Computed values

| crystal | symmetry | system | method | remark | result |
|---|---|---|---|---|---|
| MgZrMn2Ge2 | P4mm | - | r2SCAN with spin–orbit coupling | - | magnetic anisotropy constant K -0.87 MJ/m³; anisotropy energy E$_{ani}$ -0.28 meV per magnetic atom |
| Ba$_{2}$RuNbO$_{6}$ | Fm$\bar{3}$m, cubic | - | DFT (r2SCAN) | - | quadratic spin-wave dispersion coefficient 1060 meV Å²; exchange stiffness constant A$_{ex}$ 3.2 pJ/m |
| beta-Li$_{3}$TaO$_{4}$ | C2/c, monoclinic | Mn on the Li site, 8f position, fractional coordinates 0.18, 0.38, 0.36, synthesis conditions most favouring the defect | r2SCAN with HSE06 band edges | - | formation energy for E$_{F}$ in the middle of the band gap -0.34 eV |
| anatase TiO$_{2}$ | - | interstitial Al atom | DD-RSH-CAM | this method failed its lab check on such levels | triple donor level (3+/2+) below E$_{c}$ 0.28 eV |
| TlCuHfSe$_{3}$ | Cmcm, orthorhombic | - | r2SCAN with spin–orbit coupling | The undoped crystal's own electrons and holes change the coefficient by 10 μV/K or more up to 10¹⁸ per cm³ at 600 K and up to 10¹⁹ at 900 K, and the second set's often at heavier doping and lower temperature too. Those values hang on the gap, and on giving electrons and holes the same relaxation time. r2SCAN usually makes a gap too narrow. HSE06 gives these bands a gap of 1.19 eV | intrinsic Seebeck coefficient at 600 K 9 uV/K |
| SrCa$_{3}$Hf$_{4}$O$_{12}$ | Pm, monoclinic | hole carriers | r2SCAN with spin–orbit coupling | - | maximum power factor divided by relaxation time at 600 K 23 ×10¹⁰ W/(m K² s); maximum power factor divided by relaxation time at 900 K 28 ×10¹⁰ W/(m K² s) |
| Sr3Au2Sn7 | P2/m | - | DFT (r2SCAN) | - | electric field gradient V$_{zz}$ at Au -2.75 ×10²¹ V/m²; η of the EFG at Au 0.40; modulus of the gold nuclear quadrupole coupling e²Qq/h 36.4 MHz; max. NQR freq. (Au) 18.7 MHz |
| SrCuHg$_{2}$F$_{8}$ | P$\bar{1}$, triclinic | - | r2SCAN+U | - | electric field gradient V$_{zz}$ at Hg -8.34 ×10²¹ V/m²; η of the EFG at Hg 0.49; modulus of the mercury nuclear quadrupole coupling e²Qq/h 78.1 MHz; max. NQR freq. (Hg) 40.6 MHz |